r2SCAN gives Fe1 Ni4 Pt1 [Cmmm] (+4.5% (100) biaxial strain) a theoretical band-gap energy of 0.00 eV.